Simulation summary

When Sc2Au3In2 (R-3m, #166) (with the lattice vectors of Sc2Rh3In2) is calculated with HSE12s, the electronic density of states near the Fermi level (within about 0.2 eV) is 0.459 states/eV per atom.